At the RPBE at r2SCAN's lattice level, a nearest-neighbor S$_{C}$–Sc$_{Si}$ pair in 4H-silicon carbide (4H polytype, charge +1, C3v symmetry) shows a mean S–Si distance (defect S to 3 Si neighbours) of 2.170 Å.
According to RPBE at r2SCAN's lattice, a nearest-neighbor S$_{Si}$–Te$_{Si}$ pair in c-silicon (charge +1, nearly C3v symmetry) has a ⟨d(S–Si)⟩ (defect S, 3 neighbors, 64-site cell, 1 k-point) of 2.305 Å.